First-principles data

scandium nitride [Fm-3m], coherent (111) twin boundary with cations at the boundary plane by HSE06 on r2SCAN geometries (remark: not checked against measurements) => fault energy per unit area 1009 mJ/m²
aqueous-phase Si–N bond breaking by H3PO4 in silicon nitride modeled by the Si(NH2)3-NHSi(OH)3 cluster, associative pathway, 3 additional explicit waters, etchant concentration 1 mol/L by PBE0-D3(BJ)/SMD//B3LYP-D4 (remark: this method missed its lab check; in ωB97M-V/SMD it lies below a neighboring minimum, so is no barrier from that side) => Gibbs free energy change at 25 °C from the isolated reactants to the third transition state (transfer of hydrogen) -58.8 kJ mol⁻¹
bare Pt(111), reaction RuCpEt(CO)2 → Ru(C5H5)(CO)2* + Et* (RuCpEt(CO)2 = dicarbonyl(cyclopentadienyl)(ethyl)ruthenium), 1.07 nm² cell, gas at 10 Pa by transition-state theory on r2SCAN+rVV10 (remark: this method missed its lab check on sticking probabilities; a lower path may exist; its electronic state is in doubt; with estimated vibrations) => log10 of the net rate per site in s⁻¹ at 150 °C, ignoring competing reactions 2.0, log10 of the net rate per site in s⁻¹ at 250 °C, ignoring competing reactions 3.8, log10 of the net rate per site in s⁻¹ at 350 °C, ignoring competing reactions 4.1, log10 of the net rate per site in s⁻¹ at 450 °C, ignoring competing reactions 4.1
bare (100)-oriented silicon surface with asymmetric dimers in a primitive (2×2) pattern, C atom (in C8H24N4Ta; bonded to 3 H and N; one of 8 alike) of reacted Ta(NMe2)5 (split into C6H18N3Ta (on Si) and 2 × C2H6N (on Si)), adsorbate coverage of 0.85 per nm² by r2SCAN+rVV10 (remark: other products may be lower) => length of the shortest carbon–hydrogen bond 1.09 Å, maximum bond distance r_max(C–H) 1.10 Å, d_C-N 1.45 Å, z − z(top heavy atom of the adsorbate-free surface) 3.4 Å
clean Ru(0001) surface, reaction Hf(NEtMe)4 → Hf(NEtMe)3* + NEtMe* (Hf(NEtMe)4 = tetrakis(ethylmethylamido)hafnium), 1.01 nm² periodic slab model by r2SCAN+rVV10 (remark: crowded by its periodic images) => Bader partial charge on the reacting Ru atom in the transition-state structure -0.12 e, Bader partial charge on the reacting Hf atom in the transition-state structure 2.22 e, Bader partial charge on the reacting N atom in the transition-state structure -1.13 e
aqueous complexation of the [Cu(H2O)4]⁺ cation by the C5HF6O2⁻ anion to produce [Cu(C5HF6O2)(H2O)2] + 2 H2O, ligand, in any protonation state: hexafluoroacetylacetonate by ωB97M-V/SMD//B3LYP-D4 with 12 explicit outer waters (remark: this method missed its lab check; the method's mean absolute error on like measurements is 1.8 log units) => base-10 logarithm of the binding constant K at 25 °C 3.0, standard reaction Gibbs energy at 25 °C -17.3 kJ mol⁻¹
the reaction AlClI* → AlCl* + I* on Al-terminated Al3Ti(110) by optB88-vdW//rev-vdW-DF2 (remark: this method puts whole depositions too far uphill) => ΔE of reaction with adsorbates at infinite separation 0.24 eV
gas-phase dissociation Ta(SiCl3)Cl4⁺ (rearranged) → Ta(SiCl3)Cl3⁺ (rearranged) + Cl by ωB97M-V//ωB97X-D3(BJ) (remark: not checked against measurements) => dissociation energy (T = 0 K) 2.90 eV
amorphous In-Ga-Zn oxide (In:Ga:Zn = 4:2:3), O atom (bonded to 1 In, 1 Ga and 1 Zn at 1.83 to 2.10 Å), defect-free, quenched sample 4 by LAK on r2SCAN geometries (remark: such values missed their lab check; a learned potential made the glass) => NQCC C_Q for ¹⁷O 4.36 MHz
nickel monoaluminide [Pm-3m], freestanding 3.04-nm-thick (110)-oriented thin film, slab of 15 atomic layers, ordered N adlayer (8.6 atoms/nm²) on the top surface by DFT-r2SCAN (remark: not checked against measurements; the adsorbed layer is unstable against desorbing as molecules) => adsorption energy per N atom relative to ½ N2 (negative = bound, no ZPE) 0.35 eV
AlHMe2 adsorbed on bare TiN(100), coverage 0.86 × 10¹⁴ cm⁻², molecular state by r2SCAN+rVV10 => surface deformation energy 0.23 eV, adsorbate distortion energy 0.55 eV, adsorbate-surface interaction energy E_int at the adsorbed geometry -3.36 eV, adsorption energy contribution from nonlocal vdW correlation -0.40 eV
CNC(CH3)NCO adsorbed on Ir(111) by rev-vdW-DF2 (remark: this method missed its lab check) => E_f (vs. CH4(g), NH3(g), H2O(g), H2(g)) 4.84 eV